When hexagonal Fe3Sn2Ge (P6/mmm) is calculated with PBEsol, the largest atomic moment is 1.49 μB, the magnetisation is 0.00 T, the size of the spin polarisation at Fermi level is 0.00 % and the lead of parallel spins over the best other order is -10 meV per magnetic atom. When monoclinic Y5Mo2O12(11-2) surface (C2/m) is calculated with r²SCAN (remark: on (11−2), nearest to O and Y), the barrier to splitting gaseous H2 in r2SCAN is 0.43 eV, the barrier to splitting adsorbed H2 in r2SCAN is 0.57 eV, the transition-state energy for splitting H2 in r2SCAN is 0.43 eV and the energy of H2's fragments side by side in r2SCAN is 0.31 eV. We ran r²SCAN on trigonal InCr6Te8 (P-3m1) and found that its volume is 25.6 Å³/atom. We ran r2SCAN+U on triclinic Ba6VMo5O24 (P-1) (remark: the magnetic order is undecided) and found that its largest atomic moment is 0.59 μB, its magnetisation is 0.02 T and its lead of parallel spins over the best other order is 0.0 meV per magnetic atom. When trigonal Ca4Y7Bi4NbS8(01-11) surface (P3m1) is calculated with r²SCAN (remark: on the Ca2Y3Bi2S4 side of (01−11), with the saddle 0.02 eV below the gas), the barrier to splitting gaseous H2 in r2SCAN is 0 eV. We ran r2SCAN with the RPA's correction on a neutral Pt vacancy (V_Pt) in orthorhombic TiPt2 (Immm) and found that its energy of a vacancy of Pt with the RPA's correction is 2.38 eV. When hcp Co (P6_3/mmc) is calculated with r²SCAN, the formation energy is 0.03 eV/atom. Experiment gives Co (β, fcc, Fm-3m) a formation enthalpy of 0.11 kcal/mol (298 K, relative to α hexagonal Co). When cubic KCu2PSe4 (P2_13) is calculated with r2SCAN+rVV10, the density is 4.46 g/cm³, the energy above competing phases is 122 meV/atom and the cohesive energy is 3.31 eV/atom. When a neutral Al vacancy in TaNi13Pd2Al4 (P42/m) (Al-rich) is calculated with r²SCAN, the formation energy is 3.51 eV. We ran the study of doping limits (r2SCAN, against HSE06's band edges) on monoclinic GaAl4P5 (P2_1) and found that its p-type doping limit above the valence-band top is -0.39 eV, its n-type doping limit below the conduction-band bottom is -0.29 eV and its higher doping limit is -0.29 eV. We ran HSE06 on orthorhombic PaSbO4 (Pna2_1) and found that its calculated least direct gap is 4.39 eV and its calculated band gap with spin-orbit coupling is 4.32 eV. We ran r²SCAN on orthorhombic Tb3Cu3AlSi2 (Cmc2_1) and found that its bulk modulus is 94 GPa. We ran r2SCAN+U on triclinic Sr39NdCu15HgO64 (P1) and found that its volume is 14.3 Å³/atom. We ran r²SCAN on rhombohedral La2O3 (R-3c) and found that its density is 6.14 g/cm³, its energy above competing phases is 51 meV/atom and its cohesive energy is 6.91 eV/atom. When La2O3 (P-3m1) is measured, the density is 6.51 g/cm³ (theoretical full density) and the cohesive energy is 7.052 eV per atom (heats of formation). When monoclinic CoNb4S9(001) surface (Cm) is calculated with r2SCAN+rVV10, the surface energy is 0.12 J/m2. We ran PBEsol on orthorhombic Ti2Mo2SiB6 (Cmmm) and found that its volume is 9.3 Å³/atom. When monoclinic LiMg7V15AsO32 (Cm) is calculated with HSE06 (remark: the magnetic order is undecided), the net magnetic moment is 0.12 μB/atom. We ran r²SCAN on rhombohedral Sc5Ti4N7 (R-3m) and found that its density is 4.54 g/cm³, its energy above competing phases is 42 meV/atom, its cohesive energy is 6.39 eV/atom and its states at Fermi level is 0.39 per eV per atom. We ran r²SCAN on orthorhombic NaMoO3(130) surface (Cmcm) and found that its work function is 4.42 eV. When monoclinic Co35BO36 (Pm) is calculated with r2SCAN+U, the volume is 11.7 Å³/atom. We ran r2SCAN+rVV10 on monoclinic HgSe (C2/c) and found that its formation energy is -0.22 eV/atom. When HgSe (cubic, F-43m) is measured, the formation enthalpy is -59 kJ/mol. When monoclinic Cu3AuZn2(100) surface (C2/m) (slab: large) is calculated with BEEF-vdW, on RPBE's structures, the adsorption energy of H by BEEF-vdW is 0.32 eV, the adsorption energy of CO by BEEF-vdW is -0.34 eV and the adsorption energy of H less that of CO by BEEF-vdW is 0.66 eV. We ran r²SCAN on orthorhombic Ca9In10Si12O48 (F222) and found that its density is 4.68 g/cm³, its energy above competing phases is 35 meV/atom and its cohesive energy is 5.76 eV/atom. We ran PBEsol on AcTaO4 (Cmc21) and found that its volume is 14.0 Å³/atom. We ran r2SCAN+U+rVV10 on monoclinic Na2Co5O10 (C2/m) and found that its volume is 9.7 Å³/atom. We ran r2SCAN+rVV10 on orthorhombic MgInSbTe (Pca2_1) and found that its volume is 34.2 Å³/atom. When SrNb6O16 (Cm) is calculated with r²SCAN, the volume is 13.0 Å³/atom. We ran HSE06 on CaSbAsO6 (P312) and found that its calculated band gap is 5.14 eV. We ran r2SCAN+rVV10 on monoclinic NaTlBi2Ti2O8 (P2_1) and found that its density-of-states mass of the electrons is 3.12 mₑ, its density-of-states mass of the holes is 1.79 mₑ, its electrons' least distance to the next band, among the states near their edge is 0.00 eV, its electron mass in the lightest direction is 0.85 mₑ, its distance from the electrons' edge to the other spin's is 0.00 eV and its electrons' distance to the next band at their edge is 0.00 eV. When tetragonal Y10Pt5Sn (P4/nbm) is calculated with r²SCAN, the shear modulus is 20 GPa and the Young's modulus is 54 GPa. We ran r2SCAN+rVV10 on tetragonal Cs9SbTe3 (P4/mmm) and found that its density is 3.97 g/cm³ and its cohesive energy is 2.35 eV/atom. We ran r²SCAN on Ti5Si4 (Pnma) and found that its mean energy of a set of vacancies is 2.16 eV.